Calculated properties

Compound & Symmetry & Functional & Surface energy per unit area [J m⁻²] \\
\hline
Al$_2$TeS$_2$(100) & I4$_1$md, tetragonal & r2SCAN meta-GGA & 0.59 \\